Calculated properties

| formula | symmetry | method | result |
|---|---|---|---|
| Ti2CuGe2 | C2/m | r2SCAN | copper electric field gradient (Vzz) -1.82 ×10²¹ V/m²; asymmetry parameter of the electric field gradient at Cu 0.81; unsigned quadrupole coupling constant (QCC) of Cu 9.71 MHz; highest Cu NQR frequency 5.36 MHz |
| Ba2MnV2O8(OH) | P21/m | r2SCAN+U | mean Bader atomic volume of barium 23.3 Å3; mean Bader atomic volume of manganese 7.9 Å3; mean Bader atomic volume of vanadium 7.4 Å3; mean Bader atomic volume of oxygen 14.9 Å3; mean Bader atomic volume of hydrogen 1.5 Å3 |